Computed values

With HSE06 hybrid DFT, we obtain for LiB (space group P63/mmc) a theoretical electronic band gap of 0.00 eV.

Calculations on Tl4SrPbTi2S8 (space group P2) with r²SCAN+rVV10 yield a theoretical electronic band gap of 2.01 eV.

Calculations on Al$_{3}$Ca(01$\bar{1}$8) surface (space group R$\bar{3}$m) with r2SCAN meta-GGA yield a vacuum work function of 3.81 eV.

With HSE06 hybrid DFT, we obtain for Na$_{2}$Si$_{3}$B$_{12}$ (space group P4$_{2}$/mmc) a theoretical electronic band gap of 0.51 eV.

With r2SCAN meta-GGA, we obtain for Au$_{5}$Gd$_{3}$O$_{12}$ (space group C2/c) a D$_{calc}$ of 10.17 g/cm3 and a cohesive energy of 4.73 eV/atom.

Calculations on MoFeLa$_{2}$O$_{6}$ (space group P2$_{1}$/c) with r²SCAN+U with independent particles and r²SCAN+U's gap, at long wavelengths yield a static birefringence Δn (IPA) of 0.040 and a n(0) (IPA) of 2.45.

Calculations on BeCd$_{2}$HgTe$_{4}$ (space group I$\bar{4}$2m) with r²SCAN+rVV10 yield an incompressibility of 47 GPa.

With r2SCAN meta-GGA, we obtain for the (10$\bar{1}$1) surface of sederholmite (nickel monoselenide) (remark: may be polar) a surface energy of 0.77 J/m^2.

Calculations on Bi4CuSnIr7Se11 (space group R3) (temperature: 600, bands: hse06, carriers: electrons, doping: 19) with phonons at Γ and the response to a field (r²SCAN+rVV10) yield a low-frequency dielectric constant used as input to AMSET of 28.4 and an effective POP energy of 12 meV.

With r²SCAN+rVV10, we obtain for In$_{2}$Zn$_{3}$F$_{8}$ (space group C2/m) an average volume per atom of 16.5 Å3/atom.

Calculations on TiMnBi$_{2}$O$_{6}$(100) surface (space group P2$_{1}$) with r²SCAN+U yield a surface energy of 0.87 J/m^2.

Calculations on Co$_{2}$YB$_{2}$ (space group I4/mmm) (spin-orbit: if heavy) with phonons alone in r²SCAN, at 300 K yield an intrinsic (phonon-limited) resistivity ρ$_{e}$-ph at room temperature (r²SCAN plus SOC correction, if any) of 12.48 micro-ohm cm and an electron mean free path λ at room temperature (r2SCAN, with any SOC correction) of 12.3 nm.

With Boltzmann equation in r²SCAN+rVV10, we obtain for Te$_{8}$Se (space group C2) (temperature: 300) a r2SCAN BTE lattice thermal conductivity at room temperature, averaged over x, y and z of 1.19 W/(m K), a smallest principal value of the lattice thermal conductivity tensor at room temperature from the Boltzmann transport equation with r²SCAN of 0.91 W/(m K), a ratio of maximum to minimum directional lattice thermal conductivity at room temperature from the Boltzmann transport equation with the r2SCAN functional of 1.90, a mean fractional phonon linewidth at room temperature from r²SCAN Boltzmann transport calculations of 2.33 % and a proportion of κ$_{L}$ due to wave-like phonon tunnelling at room temperature (Boltzmann equation, r2SCAN) of 8.34 %.

With r2SCAN meta-GGA, we obtain for K$_{2}$H(02$\bar{2}$3) surface (space group P$\bar{3}$m1) a surface energy of 0.13 J/m^2.

Calculations on AgSbTe3 (space group R-3m) with r²SCAN+rVV10 yield a D$_{calc}$ of 7.21 g/cm3, an energy relative to competing phases of 69 meV/atom, a cohesive energy of 2.72 eV/atom and an electronic DOS g(E$_{F}$) of 0.58 per eV per atom.

With HSE06 hybrid DFT, we obtain for Ti$_{4}$Sc$_{2}$O$_{11}$ (space group C2/c) a theoretical electronic band gap of 4.22 eV.

Calculations on Al$_{2}$Au$_{2}$Ba$_{3}$O$_{5}$ (space group I2$_{1}$3) with r2SCAN meta-GGA yield a D$_{calc}$ of 6.61 g/cm3, an energy relative to competing phases of 79 meV/atom and a cohesive energy of 5.41 eV/atom.

With r²SCAN+rVV10, we obtain for Sr$_{4}$Sb$_{2}$Se(10$\bar{1}$) surface (space group Cc) (remark: perhaps lowered by a distortion) a surface energy of 0.73 J/m^2.

Calculations on Mg$_{2}$TeSe (space group P6$_{3}$/mmc) with r²SCAN+rVV10 yield an incompressibility of 59 GPa.

Calculations on Mo$_{2}$NbKSi$_{6}$N$_{12}$ (space group R32) with r2SCAN meta-GGA yield an E$_{f}$ of -1.16 eV/atom.

With r2SCAN meta-GGA, we obtain for Au$_{2}$AgGe$_{2}$Si$_{3}$P$_{6}$ (space group I$\bar{4}$2m) an incompressibility of 89 GPa.

With r2SCAN meta-GGA, we obtain for YZr2N3 (space group P-3m1) (spin-orbit: if heavy) a logarithmic average phonon frequency ω$_{log}$ in r2SCAN, including any spin-orbit correction of 29.4 meV, a clean-limit λ$_{L}$ (r2SCAN, SOC-corrected where applicable) of 47 nm, a clean-limit coherence length (r2SCAN, with any SOC correction) of 70 nm, a spread of the SC gap Δ(k) over the FS (r2SCAN, incl. any SOC correction) of 52 % and an electron–phonon coupling constant times mean square phonon energy (r2SCAN, including any spin–orbit correction) of 1011 meV².

Calculations on CdTl$_{2}$SiTe$_{4}$ (space group I$\bar{4}$2m) with HSE06 hybrid DFT yield an average volume per atom of 32.7 Å3/atom.

With an optimally tuned hybrid (PBE-based), we obtain for NaIrSe2 (space group P-3m1) a tuned short-range exact-exchange mixing parameter of 12.0 % and a Wannier spread Ω of the orbital used for tuning of 1.49 Å².

Calculations on rock-salt magnesium monosulfide with r2SCAN meta-GGA yield a theoretical electronic band gap of 3.46 eV.

Calculations on ScAg7As (space group P4/nmm) with r2SCAN meta-GGA yield an incompressibility of 98 GPa.

With r2SCAN meta-GGA, we obtain for Bi$_{2}$ZrLi$_{2}$ (space group P$\bar{3}$m1) a D$_{calc}$ of 7.05 g/cm3, an energy relative to competing phases of 32 meV/atom, a cohesive energy of 3.18 eV/atom and an electronic DOS g(E$_{F}$) of 0.19 per eV per atom.

Calculations on NbRbS$_{2}$ (space group P6$_{3}$/mmc) with r²SCAN+rVV10 yield a rigidity modulus of 49 GPa and an E of 122 GPa.

Calculations on CaBeF$_{4}$ (calcium tetrafluoroberyllate) (space group I4$_{1}$/a) (temperature: 100) with HSE06 hybrid DFT yield a highest principal lattice thermal conductivity at 100 K from the Peierls–Boltzmann equation with the HSE06 hybrid functional of 17.54 W/(m K), a directionally averaged lattice thermal conductivity κ$_{L}$ of the isotopically pure crystal at 100 K from the HSE06 phonon BTE of 15.47 W/(m K), a relative contribution of four-phonon processes to the scattering of heat-carrying modes at 100 K, from the Boltzmann transport equation with HSE06 of 2.2 %, a HSE06 BTE mean free path Λ$_{50}$ at 50% thermal conductivity accumulation at 100 K of 66.2 nm, a BTE-calculated a-axis lattice thermal conductivity κ$_{L}$ at T = 100 K at the HSE06 level of 17.54 W/(m K) and a lattice thermal conductivity along the b axis at 100 K from the Boltzmann transport equation with HSE06 of 17.54 W/(m K).

With r²SCANh, we obtain for Ca3MgS4 (space group P4/mmm) a theoretical smallest valence-to-conduction band separation at the same k-point of 3.42 eV, a D$_{calc}$ of 2.59 g/cm3 and an energy relative to competing phases of 44 meV/atom.

Calculations on SiB2O5 (space group P21) with HSE06 hybrid DFT yield an energy relative to competing phases of 65 meV/atom.

With r²SCANh, of the electrons alone, at long wavelengths, we obtain for AlZnON (space group I4$_{1}$md) a linear birefringence of 0.010 and an index of refraction of 2.131.